DFT results

Task: estimate the HISS result for a regular Ge-Ge bond near the interface of nitrided GeO2 on Ge(001) (1.1 Å into the Ge from interface 2, total charge 0, reaction: among the atoms of Ge-Ge + H2O, a step that breaks Ge-Ge and O-H and forms Ge-H and Ge-H) (remark: one path at one site in one model; not checked against measurements).
Answer: reaction energy (final less initial state) 1.08 eV

Task: estimate the HSE06 hybrid DFT result for a near-interface Si dangling bond with three O neighbours in SiO2/Si(001) (model 2) (2.6 Å into the amorphous SiO2 from interface 1, total charge 0, reaction: Si• + H2 → Si-H + H) (remark: one path at one site in one model; the reactants have a lower arrangement; the products have a lower arrangement; this method missed its lab check).
Answer: reaction energy (final less initial state) 0.15 eV

Task: estimate the RPBE result for non-defect Al-O bond near the interface of a-In3GaZn2O8 covered by a-Al2O3 (2.8 Å into the amorphous Al2O3 from interface 2, total charge 0, reaction: among the atoms of Al-O + HF, a step that breaks O-Al, Al-O, Al-O and O-H and forms Al-O, Al-O and O-H) (remark: one path at one site in one model; an end point may not be fully relaxed; not checked against measurements).
Answer: reaction energy (final less initial state) -0.12 eV

Q: What does r2SCAN meta-GGA give for a regular Al-O bond near the interface of Al2O3 on Al0.25Ga0.75N(0001) (1.6 Å into the amorphous Al2O3 from interface 1, the Ga face, (0001), of Al0.25Ga0.75N against Al2O3, total charge 0, reaction: among the atoms of Al-O + H2O, a step that breaks Ga-O, O-Al, O-Al, Al-O and O-H and forms Ga-O, Al-O, O-H, O-Al, Al-O, Al-O and Al-O) (remark: one path at one site in one model; not checked against measurements)?
A: The reaction energy (final less initial state) is -0.64 eV.

Q: What does r2SCAN+rVV10 give for a C dangling bond back-bonded to three Si atoms near the Al2O3/4H-SiC(0001) interface (0.9 Å into the 4H-SiC from interface 2, the C face, (000-1), of 4H-SiC against Al2O3, total charge 0, reaction: C• + H2 → C-H + H) (remark: one path at one site in one model; the released atom ends up bonded, not free; the start is hardly a minimum; the products have a lower arrangement; the same calculation in HSE06 missed its lab check)?
A: The reaction energy (final less initial state) is -0.27 eV.

Q: What does r2SCAN+rVV10 give for a near-interface N dangling bond back-bonded to three Ga for Si3N4 on polar GaN faces (0.8 Å into the GaN from interface 2, the N face, (000-1), of GaN against Si3N4, total charge 0, reaction: N-H + H′2 → N-H′ + HH′) (remark: one path at one site in one model; an end point may not be fully relaxed; the path dips below its start; not checked against measurements)?
A: The reaction energy (final less initial state) is 0.00 eV.

Task: estimate the r2SCAN meta-GGA result for oxygen vacancy near the a-SiO2/a-InGaZnO4 interface (3.1 Å into the amorphous InGaZnO4 from interface 2, total charge 0, reaction: the O vacancy + H2 → 2 H on its cations) (remark: one path at one site in one model; an end point may not be fully relaxed; the path dips below its start; the path dips below its end; the reactants have a lower arrangement; not checked against measurements).
Answer: reaction energy (final less initial state) -0.90 eV

Q: What does HISS give for a dangling bond of N3≡Ga• type near the Si3N4 interface with both polar faces of Al0.25Ga0.75N (0.6 Å into the Al0.25Ga0.75N from interface 1, the metal face, (0001), of Al0.25Ga0.75N against Si3N4, total charge 0, reaction: among the atoms of Ga• + HF, a step that breaks Al-H and N-H and forms H-H) (remark: one path at one site in one model; a carrier stays in the bands, so the reacting atoms have another charge; not checked against measurements)?
A: The reaction energy (final less initial state) is 0.95 eV.

Q: What does r2SCAN meta-GGA give for a Si dangling bond (backed by two C and one N) near the interface of nitrided SiO2 on 4H-SiC(11-20) (0.6 Å into the 4H-SiC from interface 2, total charge 0, reaction: Si• + H2 → Si-H + H) (remark: one path at one site in one model; the end was held apart, and is no minimum; the same calculation in HSE06 missed its lab check)?
A: The reaction energy (final less initial state) is 0.47 eV.

Q: What does HSE06 hybrid DFT give for near-interface V_O, a-Al2O3 on bixbyite In2O3(001) (1.1 Å into the amorphous Al2O3 from interface 2, total charge +1, reaction: H in the O vacancy → the vacancy + H on a nearby anion) (remark: one path at one site in one model; an end point may not be fully relaxed; the path dips below its start; the products have a lower arrangement; not checked against measurements)?
A: The reaction energy (final less initial state) is 0.74 eV.

Q: What does r2SCAN meta-GGA give for a regular Si-O bond near the interface of HfO2/SiO2 on Si(001) (1.7 Å into the amorphous SiO2 from interface 1, the upper (001) face of Si against SiO2, total charge 0, reaction: among the atoms of Si-O + H2, a step that breaks Hf-H and H-H and forms O-H and Si-H) (remark: one path at one site in one model; not checked against measurements)?
A: The reaction energy (final less initial state) is 2.03 eV.

Task: estimate the r2SCAN meta-GGA result for a regular Si-O bond near the interface of SiO2 on the polar faces of GaN (1.3 Å into the amorphous SiO2 from interface 1, the Ga face, (0001), of GaN against SiO2, total charge 0, reaction: Si-O + H2O → Si-OH + H-O) (remark: one path at one site in one model; an end point may not be fully relaxed; the products have a lower arrangement; not checked against measurements).
Answer: reaction energy (final less initial state) 0.25 eV

Task: estimate the RPBE result for a Si dangling bond (backed by one Ge, one O and one Si) near the interface of HfO2/SiO2 on Si0.75Ge0.25(001) strained to Si (0.6 Å into the Si0.75Ge0.25 from interface 1, the upper (001) face of Si0.75Ge0.25 against SiO2, total charge 0, reaction: Si-F + H2O → Si-OH + HF) (remark: one path at one site in one model; not checked against measurements).
Answer: reaction energy (final less initial state) 1.81 eV

Task: estimate the HSE06 hybrid DFT result for non-defect Zn-O bond near the interface of a-InGaZn4O7 covered by a-HfO2 (0.2 Å into the amorphous HfO2 from interface 1, total charge 0, reaction: among the atoms of Zn-O + HF, a step that breaks Zn-O, Zn-O, Hf-O, Hf-F, Hf-O, Hf-O, Hf-F, Hf-O and O-H and forms Ga-O, Hf-O, Hf-O, Hf-O, Hf-F, Hf-F and O-H) (remark: one path at one site in one model; not checked against measurements).
Answer: reaction energy (final less initial state) 0.37 eV

Task: estimate the r2SCAN meta-GGA result for an O vacancy near the interface of monoclinic HfO2(001) on amorphous SiO2 (1.5 Å into the monoclinic HfO2 from interface 1, total charge 0, reaction: the O vacancy + H2 → 2 H on its cations) (remark: one path at one site in one model; the H2 is bound to the site; the start was held apart, and is no minimum; not checked against measurements).
Answer: reaction energy (final less initial state) -1.38 eV

Q: What does HISS give for oxygen vacancy near the a-HfO2/a-InGaZnO4 interface (6.3 Å into the amorphous InGaZnO4 from interface 1, total charge +2, reaction: H in the O vacancy + H on a nearby anion → the vacancy + H2) (remark: one path at one site in one model; the end was held apart, and is no minimum; the H2 is bound to the site; not checked against measurements)?
A: The reaction energy (final less initial state) is 1.59 eV.

Task: estimate the HSE06 hybrid DFT result for a Ge DB backed by three Ge atoms near the Ge(001)/Al2O3 interface (0.7 Å into the Ge from interface 1, the upper (001) face of Ge against Al2O3, total charge +1, reaction: among the atoms of Ge-H + H in a bond of the channel, a step that breaks Ge-Ge, Ge-H, Ge-O and Ge-H and forms Ge-Ge, Ge-O and O-H) (remark: one path at one site in one model; an end point may not be fully relaxed; the start is hardly a minimum; the path dips below its end; not checked against measurements).
Answer: reaction energy (final less initial state) -1.82 eV

Q: What does r2SCAN meta-GGA give for a Si dangling bond (backed by three Si, a model of the Pb1 centre) near the interface of Si4O5N2/Si(001) (1.0 Å into the Si from interface 2, total charge 0, reaction: among the atoms of Si-F + H2O, a step that breaks Si-F and Si-O and forms Si-O and Si-F) (remark: one path at one site in one model; not checked against measurements)?
A: The reaction energy (final less initial state) is 0.82 eV.

Task: estimate the HSE06 hybrid DFT result for a normal As–As bond in the vicinity of the In0.5Ga0.5As(001)/Al2O3 interface (In0.5Ga0.5As with As termination) (1.2 Å into the In0.5Ga0.5As from interface 1, the upper As-terminated (001) face of In0.5Ga0.5As against Al2O3, total charge 0, reaction: among the atoms of As-As + H2, a step that breaks As-As and H-H and forms As-H and As-H) (remark: one path at one site in one model; not checked against measurements).
Answer: reaction energy (final less initial state) 0.32 eV

Task: estimate the r2SCAN+rVV10 result for a normal As–As bond in the vicinity of the GaAs(001)/Al2O3 interface (GaAs with As termination) (1.0 Å into the GaAs from interface 1, the upper As-terminated (001) face of GaAs against Al2O3, total charge 0, reaction: As-As + H2O → As-OH + H-As) (remark: one path at one site in one model; an end point may not be fully relaxed; not checked against measurements).
Answer: reaction energy (final less initial state) 1.26 eV

Q: What does r2SCAN+rVV10 give for a Si dangling bond (backed by two Si and one Ge, a model of the Pb1 centre) near the interface of SiO2 on Si0.75Ge0.25(001) strained to Si (1.0 Å into the Si0.75Ge0.25 from interface 1, total charge 0, reaction: Si-H + HF → Si-F + H2) (remark: one path at one site in one model; the reactants have a lower arrangement; the products have a lower arrangement; not checked against measurements)?
A: The reaction energy (final less initial state) is 0.02 eV.

Task: estimate the HISS result for an N DB with three Ga back bonds near the Al2O3/(0001) GaN interface (1.1 Å into the GaN from interface 2, the N face, (000-1), of GaN against Al2O3, total charge 0, reaction: N• + H2 → N-H + H) (remark: one path at one site in one model; the start was held apart, and is no minimum; the released atom ends up bonded, not free; not checked against measurements).
Answer: reaction energy (final less initial state) -0.74 eV

Task: estimate the HISS result for an O dangling bond (backed by one Hf) near the interface of amorphous HfO2 on monolayer WSe2 (1.2 Å into the amorphous HfO2 from interface 1, total charge 0, reaction: O-H + H′2 → O-H′ + HH′) (remark: one path at one site in one model; not checked against measurements).
Answer: reaction energy (final less initial state) 0.00 eV

Task: estimate the HSE06 hybrid DFT result for a regular Hf-O bond near the interface of amorphous HfO2 on amorphous In2O3 (2.0 Å into the amorphous HfO2 from interface 1, total charge 0, reaction: among the atoms of Hf-O + HF, a step that breaks O-H and forms O-H) (remark: one path at one site in one model; an end point may not be fully relaxed; not checked against measurements).
Answer: reaction energy (final less initial state) 0.49 eV

Q: What does HISS give for O vacancy close to the Si(001)/HfO2 interface (0.3 Å into the amorphous HfO2 from interface 1, the upper (001) face of Si against HfO2, total charge 0, reaction: among the atoms of the O vacancy + H2, a step that breaks Si-H, Si-H and O-Hf and forms Si-H and Si-H) (remark: one path at one site in one model; not checked against measurements)?
A: The reaction energy (final less initial state) is 0.29 eV.

Task: estimate the r2SCAN meta-GGA result for oxygen vacancy near the a-La2O3/a-SiO2 interface (0.5 Å into the amorphous La2O3 from interface 1, total charge +2, reaction: H in the O vacancy + H on a nearby anion → the vacancy + H2) (remark: one path at one site in one model; the end is hardly a minimum; not checked against measurements).
Answer: reaction energy (final less initial state) 3.44 eV

Q: What does HSE06 hybrid DFT give for a Si dangling bond (backed by two Si and one O) near the interface of Al2O3 on Si(001) (0.6 Å into the Si from interface 1, the upper (001) face of Si against Al2O3, total charge 0, reaction: Si• + HF → Si-F + H) (remark: one path at one site in one model; the released atom ends up bonded, not free; not checked against measurements)?
A: The reaction energy (final less initial state) is -0.19 eV.

Task: estimate the HISS result for oxygen vacancy near the a-HfO2/a-InGa3Zn2O8 interface (6.3 Å into the amorphous InGa3Zn2O8 from interface 1, total charge +2, reaction: H in the O vacancy + H on a nearby anion → the vacancy + H2) (remark: one path at one site in one model; the H2 is bound to the site; the end is hardly a minimum; not checked against measurements).
Answer: reaction energy (final less initial state) 1.33 eV

Q: What does RPBE give for non-defect Al-O bond near the interface of a-InGa3Zn2O8 covered by a-Al2O3 (0.1 Å into the amorphous InGa3Zn2O8 from interface 1, total charge 0, reaction: among the atoms of Al-O + H2, a step that breaks In-O and H-H and forms In-H, Zn-O and O-H) (remark: one path at one site in one model; not checked against measurements)?
A: The reaction energy (final less initial state) is 0.92 eV.

Task: estimate the HISS result for non-defect Zn-O bond near the interface of a-InGaZn4O7 covered by a-Al2O3 (0.2 Å into the amorphous Al2O3 from interface 1, total charge 0, reaction: among the atoms of Zn-O + HF, a step that breaks Zn-O, O-H, O-Al, Al-O, Al-O, Al-O, Al-O and F-H and forms Ga-O, O-Al, O-Al, O-Al, Al-O, Al-F, Al-O, Al-O, Al-O, Al-F, Al-O and O-H) (remark: one path at one site in one model; an end point may not be fully relaxed; may include a change elsewhere in the stack; the path dips below its start; the products have a lower arrangement; not checked against measurements).
Answer: reaction energy (final less initial state) -0.77 eV

Task: estimate the RPBE result for oxygen vacancy near the a-Al2O3/a-InGaZnO4 interface (0.2 Å into the amorphous InGaZnO4 from interface 1, total charge 0, reaction: the O vacancy + H2 → 2 H on its cations) (remark: one path at one site in one model; not checked against measurements).
Answer: reaction energy (final less initial state) 0.61 eV

Task: estimate the r2SCAN+rVV10 result for an O vacancy near the interface of amorphous HfO2 on amorphous Al2O3 (0.9 Å into the amorphous HfO2 from interface 1, total charge 0, reaction: among the atoms of the O vacancy + H2, a step that breaks Hf-H, Hf-H and Al-H and forms Hf-H, Hf-H and Al-H) (remark: one path at one site in one model; not checked against measurements).
Answer: reaction energy (final less initial state) 0.00 eV